DFT results

[LAK on r²SCAN geometries] amorphous InGaZnO4 of low density (5.53 g/cm³), H atom (neighbours Ga at 1.56 Å (which has 3 O); nearest O at 2.28 and 2.43 Å) at interstitial H (charge -1; as H on metal; nearest metals Ga at 1.6 Å, In at 2.5 Å, In at 2.5 Å, Zn at 2.6 Å and Ga at 2.6 Å) (remark: such values missed their lab check, which had only other elements; a learned potential made the glass; usually not the lowest form at this charge): quadrupole coupling C_Q of ²H = 0.078 MHz, field-gradient asymmetry η = 0.06
[GGA-PBEsol] low-cristobalite SiO2(101) (single-silanol coverage: 4.9 nm⁻²), band of the O-H stretch of OH bonded to Si (the lower in wavenumber of 2 such; one mode per cell) at the reacting site after the step Hf-O-H* + HfCl4 → Hf-O-HfCl3* + HCl (earlier: HfCl4 binds at O-H and loses Cl as HCl, then H2O replaces the grafted group's Cl with OH, releasing HCl (three times)), 1.6 nm² cell (remark: such values missed their lab check in r2SCAN+rVV10; the product may have lower forms): harmonic wavenumber = 3593 cm-1
[PBEsol on HSE06 geometries] monoclinic hafnium dioxide, complex formed by a vacancy on the O sublattice and an interstitial H atom (V_O–H_i), charge -2, spin 1/2, on the O site with 4 Hf at a mean 2.20 Å, about C1 symmetry, nucleus: Hf with 6 O at 2.06 to 2.26 Å, 3.38 Å from the atom with the most spin: net spin on the atom (in its Voronoi cell) = 0.097 electrons